[PET-OMAD-S (machine-learned potential)] Zn4Ga (space group C2/m): bulk modulus B0 = 76 GPa
[MACE-MPA-0 (machine-learned potential)] Pt3Zn2O8 (space group C2/m): bulk modulus B0 = 128 GPa
[MACE-MPA-0 (machine-learned potential)] Ti5ZnGa2 (space group I4/mmm): bulk modulus B0 = 115 GPa
[PET-MAD-S 1.6 (machine-learned potential)] FrRbK2BrCl3 (space group Pm): bulk modulus B0 = 15 GPa
[PET-OMat-S+D3(BJ) (machine-learned potential)] ordered CdS0.5Se0.5 (space group I-42d): bulk modulus B0 = 54 GPa
[MACE-MPA-0+D3(BJ) (machine-learned potential)] HgGaTeI (space group P3m1): bulk modulus B0 = 27 GPa
[EAM (force field)] Ta3TiMo2Pt2 (space group I4mm): bulk modulus B0 = 195 GPa
[DFT (r2SCAN)] Y2ScIrGa3SnGe (space group Pm): bulk modulus B0 = 93 GPa
[SevenNet-0 (machine-learned potential)] Mn2Fe (space group C2/m): bulk modulus B0 = 288 GPa
[DFT-PBEsol] Na3GaH6 (space group Fm-3m): bulk modulus B0 = 31 GPa
[PET-OMat-S (machine-learned potential)] Co7Pd4Ni5 (space group Pmm2): bulk modulus B0 = 167 GPa
[MACE-MPA-0 (machine-learned potential)] Sc5AsSe5 (space group C2/m): bulk modulus B0 = 62 GPa